Task: estimate the HSE06 result for KNa2AsO4 (I-42m).
Answer: average electron effective mass 0.45 m₀

Q: What does MGGAC give for YLaNa2Se4 (P2/m) (remark: doubtful)?
A: The average electron effective mass is 0.58 m₀.